Simulation summary

| Compound | Symmetry | Case | Theory | Remark | Result |
|---|---|---|---|---|---|
| ordered Hf0.5Zr0.5O2 | Pc | interstitial He diffusion, an ordered alloy, path: the lowest for long-range travel within one plane, charge 0 | DFT-r2SCAN | not checked against measurements | migration energy barrier 1.40 eV |
| α-Ti | - | diffusion of Ti-site Si via Ti vacancies, path: the lowest for long-range travel within one plane | DFT-r2SCAN | - | migration energy barrier 1.20 eV |
| CaSi2 | R-3m | V_Ca | RPBE | the same calculation in r2SCAN missed its lab check on diffusion in compounds; a lower path may exist | E_m along c 4.75 eV; activation energy for diffusion along c (formation + migration), stoichiometric crystal at 300 °C 5.57 eV |
| Mo | - | diffusion of Mo-site Au via Mo vacancies, path: the lowest for long-range travel | RPBE | - | migration energy barrier 1.34 eV |
| Ti2CN | I4_1/amd | vacancy-assisted Mo migration, ordered alloy, substitutional on the Ti site, paired with a Ti vacancy | optB86b-vdW on r²SCAN geometries | not checked against measurements; activation energies built on it missed their lab check | activation energy for migration in the [100] direction 4.64 eV; E_m (3D), upper bound 5.13 eV; maximum saddle-point energy of the dopant-moving jumps, with the lowest dopant–vacancy pair as zero 4.60 eV |
| WSi2 | I4/mmm | vacancy-assisted Au migration, occupying the W lattice site, associated with a missing W atom | DFT-r2SCAN | not checked against measurements; an upper bound; activation energies built on it missed their lab check | migration energy in the (001) plane 6.93 eV; E_m (3D), upper bound 7.91 eV; maximum saddle-point energy of the dopant-moving jumps, with the lowest dopant–vacancy pair as zero 2.23 eV |
| HfN | Fm-3m | interstitial Ta diffusion | DFT-r2SCAN | not checked against measurements | barrier to long-range 3D migration 1.82 eV; transition-state solution energy of Ta, highest saddle, vs. elemental bulk Ta 13.45 eV |
| V2N | P-31m | interstitial Cu diffusion | RPBE on r²SCAN geometries | not checked against measurements | migration energy in the (001) plane 1.20 eV; barrier to long-range 3D migration 2.13 eV; transition-state solution energy of Cu, highest saddle, vs. elemental bulk Cu 5.92 eV |